Simulation summary

mono-Cl-terminated Si(100)-(2×1) (one Cl bonded to each dimer atom), etch step (*Si)2(*SiCl)SiCl + HCl(g) → (*Si)(*SiCl)SiCl2 + *SiH (HCl breaking the Si-Si back bond), in-plane supercell area: 1.18 nm2
functional: ωB97M-V//r2SCAN+rVV10 with a CCSD(T) cluster correction
remark: not checked against measurements
adsorption energy before reaction (negative if bound): -0.15 eV
reaction energy (from the separated reactants to the product): 0.15 eV